With PBEsol, we obtain for Ba2CuFeO3S (space group P4/nmm) a ρ of 6.174 g cm⁻³, an average distance from each atom to its closest neighbor of 2.241 Å, a lattice parameter a of 3.954 Å, a c lattice constant of 16.32 Å and a d_avg (Ba site to first-shell neighbours) of 2.752 Å.

Calculations on Ti5Se6Te4 (space group P-3m1) with r2SCAN+rVV10 yield a ρ of 5.586 g cm⁻³, an average distance from each atom to its closest neighbor of 2.621 Å, a lattice parameter a of 3.631 Å, a c lattice constant of 31.85 Å and a mean distance d_avg of the 6 nearest atoms from the Ti site of 2.638 Å.

Calculations on CoNi2Sn3 (space group P-3m1) with r2SCAN yield a ρ of 9.535 g cm⁻³, an average distance from each atom to its closest neighbor of 2.712 Å, a lattice parameter a of 4.437 Å, a c lattice constant of 5.439 Å and a mean distance d_avg of the 8 nearest atoms from the Sn site of 2.718 Å.

With PBEsol, we obtain for ZnSb2SeSCl2 (space group Cm) a ρ of 4.594 g cm⁻³, an average distance from each atom to its closest neighbor of 2.546 Å, a lattice parameter a of 13.95 Å, a b-axis lattice constant of 3.806 Å, a c lattice constant of 6.686 Å and an interaxial angle β in the conventional cell of 90.63 °.

Calculations on TiSn3TeS7 (space group Pm) with r2SCAN+D3(BJ) yield a ρ of 4.436 g cm⁻³, an average distance from each atom to its closest neighbor of 2.540 Å, a lattice parameter a of 8.772 Å, a b-axis lattice constant of 3.612 Å, a c lattice constant of 8.942 Å and an interaxial angle β in the conventional cell of 92.56 °.

Calculations on In2H2FBr3 (space group P3m1) with HSE06+D3 yield a ρ of 5.409 g cm⁻³, an average distance from each atom to its closest neighbor of 2.404 Å, a lattice parameter a of 3.588 Å, a c lattice constant of 13.50 Å and a mean distance d_avg of the 3 nearest atoms from the In site of 2.072 Å.

With HSE06, we obtain for Ba3ScAlO6 (space group I4mm) a ρ of 5.557 g cm⁻³ and an average distance from each atom to its closest neighbor of 2.166 Å.

With r2SCAN, we obtain for PbHgSe2 (space group P-3m1) a ρ of 8.733 g cm⁻³, an average distance from each atom to its closest neighbor of 2.956 Å, a lattice parameter a of 4.190 Å, a c lattice constant of 7.075 Å and a shortest Pb–X distance (X any atom) of 3.085 Å.

Calculations on Nb5Re2 (space group R-3m) with r2SCAN yield a ρ of 11.75 g cm⁻³, an average distance from each atom to its closest neighbor of 2.760 Å, a lattice parameter a of 4.548 Å, a c lattice constant of 19.81 Å and a mean distance d_avg of the 8 nearest atoms from the Re site of 2.774 Å.

Calculations on Au2NiSn (space group P4/mmm) with PBEsol yield a ρ of 14.46 g cm⁻³, an average distance from each atom to its closest neighbor of 2.809 Å, a lattice parameter a of 3.973 Å, a c lattice constant of 4.158 Å and a mean distance d_avg of the 12 nearest atoms from the Au site of 2.853 Å.

Calculations on CsK3S2 (space group Ibam) with HSE06 yield a ρ of 2.353 g cm⁻³, an average distance from each atom to its closest neighbor of 3.236 Å, a lattice parameter a of 7.628 Å, a b-axis lattice constant of 15.22 Å and a c lattice constant of 7.640 Å.

Calculations on CdScPdNi (space group F-43m) with PBEsol yield a ρ of 8.431 g cm⁻³, an average distance from each atom to its closest neighbor of 2.742 Å, a lattice parameter a of 6.333 Å and a mean distance d_avg of the 8 nearest atoms from the Cd site of 2.742 Å.

Calculations on Li8Cu (space group I4/mmm) with r2SCAN yield a ρ of 1.240 g cm⁻³, an average distance from each atom to its closest neighbor of 2.746 Å, a lattice parameter a of 8.739 Å, a c lattice constant of 4.177 Å and a mean distance d_avg of the 12 nearest atoms from the Cu site of 2.815 Å.

Calculations on Rh6FeCuGa8 (space group I4/mmm) with PBEsol yield a ρ of 10.16 g cm⁻³, an average distance from each atom to its closest neighbor of 2.560 Å, a lattice parameter a of 4.188 Å, a c lattice constant of 24.12 Å and a mean distance d_avg of the 8 nearest atoms from the Fe site of 2.540 Å.

Calculations on CoPt2Pd5 (space group I4/mmm) with r2SCAN yield a ρ of 13.83 g cm⁻³, an average distance from each atom to its closest neighbor of 2.719 Å, a lattice parameter a of 3.865 Å, a c lattice constant of 15.78 Å and a mean distance d_avg of the 12 nearest atoms from the Pd site of 2.746 Å.

With r2SCAN, we obtain for zinc tin arsenide (space group Amm2) a ρ of 5.460 g cm⁻³, an average distance from each atom to its closest neighbor of 2.504 Å, a lattice parameter a of 8.340 Å, a b-axis lattice constant of 8.326 Å and a c lattice constant of 11.70 Å. In experiments on ZnSnAs2 (chalcopyrite, I-42d), the density is 5.53 g/cm³ (pycnometric).